Calculated properties

According to PBE0-D3(BJ)/SMD//B3LYP-D4, the aqueous-phase attack of H2O on the oxide of SiGe (modeled by the Ge(OH)2F-OSiH3 cluster) with rupture of the Ge–O bond (3 further explicit waters, in pure water, associative path) (remark: this method missed its lab check) has a Gibbs free energy change from the separated reactants to the product complex at 25 °C of 9.0 kJ mol⁻¹.

According to PBEsol + harmonic transition-state theory on rescaled r2SCAN geometries and vibrations, He(i) migration in Cu (copper) (space group No. 225) (remark: not checked against measurements; rough, as the barrier is comparable to kT; most of the impurity would be trapped at vacancies, so a measured diffusivity would be lower) has a log10 diffusivity (m²/s, T = 100 °C) of -7.4, a log10 diffusivity (m²/s, T = 400 °C) of -7.1, a log10 diffusivity (m²/s, T = 800 °C) of -7.0, an apparent activation energy of the diffusion coefficient at 400 °C of 0.05 eV and a log₁₀[D₀/(m² s⁻¹)] at 400 °C of -6.7.

According to DFT-PBEsol, cadmium-doped ZrO2 in the polar Pca2_1 phase, Cd on 6.25% of cation sites with compensating V_O on 3.12% of O sites (stress-free, one quasi-random Zr30Cd2O62 cell) (remark: not checked against measurements) has an isotropic aggregate bulk modulus, (KV + KR)/2 of 196 GPa and a Hill-averaged shear modulus of 89 GPa.

According to r2SCAN with semicore states, a Ga atom (bonded to 5 O at 1.83 to 2.15 Å) (the lower in coupling of 2 such) in Ga2O3 (amorphous) (defect-free, quenched sample 2) (remark: such values missed their lab check; a learned potential made the glass) has a ⁷¹Ga C_Q of -23.2 MHz.